First-principles data

| compound | symmetry | theory | remark | Bi2Te2S–Bi2Se2S mixing energy (C2/m endmembers as reference) [meV atom⁻¹] |
|---|---|---|---|---|
| ordered Bi2Te1.5Se0.5S | Cm, monoclinic | LDA | doubtful: it includes the strain energy of another functional's geometry | 3.736 |
| Bi4TeSe3S2 | Cm | SCAN+rVV10 | doubtful: it includes the strain energy of another functional's geometry | 2.624 |